Simulation summary

Fe2CuCo2NiGa2 (space group No. 115)
functional: GGA-PBEsol
net magnetic moment μ: 0.91 μ_B/atom

TaMnNi2 (space group No. 139)
functional: PBEsol+SOC
net magnetic moment μ: 0.60 μ_B/atom

Ni4CuAu (space group No. 164), (1,1) superlattice
functional: r2SCAN+SOC
net magnetic moment μ: 0.46 μ_B/atom

Cr4CoRh (space group Pmma), 2 + 2 superlattice
functional: TM
remark: doubtful: the cells may be in different spin or electronic states, so their differences needn't come from the stated change
net magnetic moment μ: 0.17 μ_B/atom